DFT results

| crystal | space group | case | functional | remark | result |
|---|---|---|---|---|---|
| InGaZnO4 (amorphous) | - | O atom (neighbours Zn at 2.09 Å (which has 5 O), Ga at 2.11 Å (5 O), In at 2.14 Å (5 O), In at 2.18 Å (5 O)), pristine, quenched model 2 | r²SCAN | not checked against measurements; a learned potential made the glass | initial-state O 1s binding-energy shift (relative to its element's mean in the defect-free film) -0.28 eV |
| Ge(111):Cl | - | reaction PH3(g) + Cl* → PH2* + HCl(g) (exchange with a surface group; the two bonds swap partners) at a surface Ge atom, 1.25 nm² surface cell | r2SCAN+rVV10 | not checked against measurements | adsorption energy before reaction (negative if bound) -0.11 eV; reaction energy (from the separated reactants to the separated products) 0.13 eV; reaction energy (from the separated reactants to the adsorbed products, before desorption) -0.05 eV; desorption energy of the gaseous product 0.18 eV |
| F adatom on Cu(111) | - | fluorine coverage of 2.0 nm⁻², most stable position | RPBE on rescaled rev-vdW-DF2 geometries | the same calculation in rev-vdW-DF2 missed its lab check on pure metals | adsorption energy (F taken from gaseous HF minus ½ H2, negative if exothermic) -0.06 eV |
| tetragonal (P42/nmc) Hf0.5Zr0.5O2 with La on 3.12% of the cation sites, Sc on 3.12% of the cation sites and compensating vacancies on 1.56% of the O sites | - | stress-free, one quasi-random Hf15Zr15LaScO63 cell | GGA-PBEsol | not checked against measurements; the tetragonal cell is distorted, and is tetragonal only on average | mean optical permittivity 5.29 |
| CH3F adsorbate on Co(0001) | - | - | optB88-vdW//rev-vdW-DF2 | the same calculation in rev-vdW-DF2 missed its lab check | adsorption energy (negative if bound) -0.27 eV; formation energy (against CH4(g), HF(g) and H2(g)) 0.80 eV |
| Al3Ir | P63/mmc, #194 | single Al self-diffusion hop by the vacancy mechanism, Al(4f) → equivalent Al(4f), d = 2.76 Å, jump vector (0.33, 0.67, -0.16) in units of a, b, c | RPBE + a wind-force scattering model | the same calculation in r2SCAN missed its lab check; the lattice has imaginary phonons in one or more functionals; the scattering model may not suit this case; its sign is often wrong in transition metals | electron-wind coefficient K, the wind's effective charge times the resistivity (negative if pushed along the electron flow) (current along the jump) 155 μΩ cm |
| interstitial C at the 52.2° Σ75 asymmetric GB in bcc Mo with (3 -4 0)/(2 -11 10) planes | - | stability rank 57 (of 140 sites, from the most stable down) by ML interatomic potential, 0.67 solute atoms per nm² of area | r²SCAN | not checked against measurements | segregation energy from its most stable site in bulk Mo (negative if bound) -1.15 eV |
| amorphous SiO2 with 4.1 OH per nm² | - | reaction O-H* + Hf(OtBu)4 → O-Hf(OtBu)3* + tBuOH (Hf(OtBu)4 = tetrakis(tert-butoxo)hafnium) at a full inhibitor layer of butylphosphonic acid (bound by BuPO3H2 + OH* → PC4H10O3* + H2O; 3.4 per nm²), less one molecule per cell,, 1.45 nm² cell, gas at 10 Pa | transition-state theory on r2SCAN+rVV10 | not checked against measurements; from a constrained structure, not a true saddle; one patch of a glass that a learned potential made; the separated products may be too high; the slab has a lower form; with estimated vibrations | log10 of the net rate per site in s⁻¹, ignoring competing reactions (150 °C) -17.5; log10 of the net rate per site in s⁻¹, ignoring competing reactions (250 °C) -15.7; log10 of the net rate per site in s⁻¹, ignoring competing reactions (350 °C) -14.5 |
| dissociation of adsorbed Pt(PF3) into adsorbed Pt and PF3 on the Si-terminated (011) surface of PtSi (lattice parameters b < a < c) | - | - | optB88-vdW//rev-vdW-DF2 | the same calculation in rev-vdW-DF2 missed its lab check | activation barrier from the adsorbed reactant 1.48 eV |
| abstraction reaction Si2H6 + H → SiH3SiH2 + H2 in the gas phase | - | - | PW6B95-D3(BJ)//ωB97X-D3(BJ) | - | reaction enthalpy at 298 K -62.6 kJ/mol |
| slab model of the tetragonal HfO2 (001) surface (P42/nmc, free-standing, 6 cation layers) | - | indices based on a 3.6 × 3.6 × 5.2 Å unit cell, +1.5% in-plane biaxial strain, no adsorbates | one-shot HSE06 on r2SCAN+rVV10 orbitals and geometries | not checked against measurements; it may have no barrier to the lower form; only metastable; the k-mesh can miss a band edge | electron affinity (from the bulk band edge, mean of both faces) 2.56 eV |
| surface reaction CH3CHC(O)CHCHCHC_ads → CH3CHC(O)CCHCHC_ads + H_ads on single-crystal Ir(111) | - | - | optB88-vdW//rev-vdW-DF2 | not checked against measurements | reaction energy (each species adsorbed separately) 0.19 eV |
| Si | - | complex of B at a substitutional site and a Cr interstitial defect, charge +1, spin 2, about Cs symmetry, nucleus: Si with 1 B at 2.09 Å and 3 Si at 2.39 Å, 4.32 Å from the atom with the most spin | DD-PBE0 on HSE06 geometries | - | net spin on the atom (in its Voronoi cell) 0.013 electrons |
| Co/Si-terminated CoSi(100): SiI3OC(CH3)(CHC(CH3)(O))* -> SiI2OC(CH3)(CHC(CH3)(O))* + I* | - | - | harmonic transition-state theory on rev-vdW-DF2 | this method missed its lab check on barriers; an adsorbate has partly split | log10 of the backward rate constant in s⁻¹ (300 °C, per site at unit coverages) -4.0 |
| m-phase ZrO2 (P21/c) with a germanium content of 9.38% of all cations | - | fully relaxed Zr29Ge3O64 supercell, one special quasi-random structure | GGA-PBEsol | not checked against measurements | shortest edge of the pseudocubic cell 5.105 Å; middle edge of the pseudocubic cell 5.132 Å; longest edge of the pseudocubic cell 5.347 Å |
| NiSi2 growth on the Si-terminated NiSi2(111) surface by thermal ALD with sequential pulses of the TMEDA adduct of NiCl2 and then SiH3CH3 | - | doses: 10 Pa for 2 s then 100 Pa for 10 s, with 5 s purges, tmeda: tetramethylethylenediamine | a mean-field microkinetic model on rev-vdW-DF2 (worse than guessing on published processes) | this model missed its lab check; growth from the precursor alone may be false; the model has no sink for the precursor's carbon, so any that stays limits growth; some by-products' volatility is assumed; saturation is unsure, as dense layers rebuild the surface; self-limited growth, off the film's composition; the amount may depend on the film's assumed reach | net Ni growth per cycle (400 °C) 14 atoms/nm²; net Si growth per cycle (400 °C) 12 atoms/nm² |
| polar orthorhombic (Pca21) ZrO2 with Ti on 25% of the cation sites | - | stress-free, one quasi-random Zr24Ti8O64 cell, single domain, axis 1 the long one and 3 along the polarization as counted from fluorite | r2SCAN+rVV10 | not checked against measurements; functionals disagree widely | piezoelectric constant e33 -4.01 C/m² |
| two-atom system of uncharged Co and Re in free space | - | lowest-lying state found, taken as positive with the positive pole at Re | scalar-relativistic r2SCAN | - | dipole moment (0.7 Å apart) 0.98 D; dipole moment (0.8 Å apart) 0.96 D; dipole moment (0.9 Å apart) 0.90 D; dipole moment (1 Å apart) 0.82 D; dipole moment (1.1 Å apart) 0.90 D; dipole moment (1.2 Å apart) 0.01 D |
| Hf0.5Zr0.5O2:Al (Pca2₁, 6.25% cation-site substitution, 1.56% of O sites vacant for charge balance) | - | biaxially strained (+1%) (111) film, one Hf15Zr15Al2O63 special quasi-random supercell, monodomain state, direction 1 the long axis and direction 3 the polar axis, with P measured from fluorite | r2SCAN+rVV10 | not checked against measurements | elastic constant C11 298 GPa; elastic constant C22 377 GPa; elastic constant C33 391 GPa; elastic constant C23 128 GPa; elastic constant C13 88 GPa; elastic constant C12 113 GPa |
| amorphous mixed oxide of indium, gallium and zinc in the atomic proportions 1:1:2 | - | O atom (neighbours Ga at 1.83 Å (which has 4 O), Ga at 1.84 Å (4 O), In at 2.21 Å (6 O)), undefected host, quenched structure no. 1, broadening width 1 eV, energies corrected to reproduce the experimental peak in ZnO | r2SCAN with a full core hole | not checked against measurements; a learned potential made the glass | peak cross-section of the O K-edge absorption (1st of 2 peaks) 1.22 Mb; peak cross-section of the O K-edge absorption (2nd of 2 peaks) 0.66 Mb |
| an extra V atom in amorphous SiO2 | - | charge +1, mean over cells | HSE06 on r2SCAN geometries | the same calculation in r2SCAN missed its lab check; a learned potential made the glass | barrier to migrate 10 Å from its lowest site 0.76 eV |
| Mo3Si | Pm-3n, #223 | substitutional B on the Si site | r²SCAN | - | relaxation volume (216-site supercell) -5.2 Å³; distance from the defect atom to the nearest Mo atom 2.69 Å; Bader charge of the B defect atom -0.84 e |
| Ru(cyclo[CCHCHCHCHCH])(chd) adsorbed on Al-terminated RuAl(100) | - | chd: 1,3-cyclohexadiene | rev-vdW-DF2 | this method missed its lab check | formation energy (against Ru(s), CH4(g) and H2(g)) 11.27 eV |
| hydrogen-terminated Si0.5Ge0.5(100) (2×1 reconstruction, one hydrogen atom at each end of every dimer) | - | band of the antisymmetric Hf-N stretch of N bonded to two C and Hf (mixed with the rock of CH3 bonded to N; 2 modes per cell) at the reacting site after the step Si-H* + Hf(NMe2)4 → Si-Hf(NMe2)3* + HNMe2, cell area 1.2 nm² | rev-vdW-DF2 | one random arrangement of the alloy; the product may have lower forms | mean length of the stretching bonds 2.017 Å |
| Al-terminated θ-CuAl2(110) with a flat, clean surface | - | cut with its top layer 1.35 Å above the next (Al) layer, termination variant 1, primitive surface cell | r²SCAN | not checked against measurements | fraction of electrons reflected into another band 0.16 |
| Si2Ti | Fddd, #70 | substitutional Ag on the Si site, a < b < c | r2SCAN + defect scattering theory | not checked against measurements | residual resistivity in the dilute limit (averaged over directions) 21.6 μΩ cm per at.%; residual resistivity in the dilute limit (along a) 20.2 μΩ cm per at.%; residual resistivity in the dilute limit (along b) 20.8 μΩ cm per at.%; residual resistivity in the dilute limit (along c) 23.9 μΩ cm per at.% |
| gas-phase oxygen transfer Pt(CH3)2(cod) + N2O → PtO(CH3)2(cod) + N2 | - | cod: 1,5-cyclooctadiene | ωB97X-D3(BJ) | - | Hirshfeld charge on the Pt in the first reactant 0.36 e; N-O distance (reacting bond in the second reactant) 1.18 Å; N-O Mayer bond order (reacting bond in the second reactant) 1.74; Hirshfeld charge on the N at the reaction site in the second reactant 0.22 e |
| N_O in the TiN(001)/a-ZrO2/TiN(001) stack | - | interface 1, 2.1 Å from the electrode's outermost plane, site bonded to 1 Ti and 3 Zr, 8.6×10¹³ /cm² | GGA-PBEsol | one site in one model; includes another atom's leaving its site; includes a wider rearrangement of the stack; not checked against measurements | formation energy at the electrode's Fermi level (against N2 molecules and O2 molecules) 1.69 eV |
| amorphous Al2O3 with 7.2 OH per nm² | - | reaction O-H* + MoO2Cl2 → O-MoO2Cl* + HCl at a full inhibitor layer of iodoethane (bound by EtI + H* → C2H5* + HI; 4.5 per nm²), 1.11 nm² cell, gas at 10 Pa | transition-state theory on HSE06-D3(BJ)//r2SCAN+rVV10 | not checked against measurements; a higher saddle may lie on the way; an unconfirmed saddle; one patch of a glass that a learned potential made; the slab has a lower form; with estimated vibrations | Arrhenius activation energy of the reaction from the adsorbed state (400 °C) 0.53 eV; log10 of the rate constant of the reaction from the adsorbed state in s⁻¹ (400 °C) 9.2; log10 of the reverse rate constant in s⁻¹ (400 °C) 12.7; log10 of the reaction probability per collision (400 °C) -1.1 |
| aqueous cleavage of the Si-O bond of Si(C3H7)(OH)2-OSiH3 (a cluster model of a low-k film or a silane's monolayer) by water | - | associative pathway in pure water, 3 extra explicit H2O | ωB97M-V/SMD//B3LYP-D4 | this method missed its lab check; in ωB97M-V/SMD it lies below a neighboring minimum, so is no barrier from that side | Gibbs energy of the first transition state relative to the separated reactants (Si-O forms and 2 H transfers, 25 °C) 105.0 kJ/mol |
| β-Si3N4 | P63/m | Al on Si's site next to C on Si's site, charge 0, C1 symmetry, local vibrational mode: the 3rd highest of 3, mostly of atoms other than the defect's C, in a phonon gap | RPBE at r2SCAN's lattice | its lab check passed, but had no case like this; may lie within the host's longitudinal optical band | harmonic wavenumber 764 cm-1 |
| bare (110)-oriented tungsten surface | - | N atom (bonded to H and 2 C, and to W of the surface) of intact adsorbed imidazole, adsorbate coverage of 0.88 per nm² | r2SCAN ΔSCF on r2SCAN+rVV10 geometries | its lab check passed, but had no case like this | core-level N 1s binding energy (from the Fermi level, calibrated to one measured line) 399.77 eV |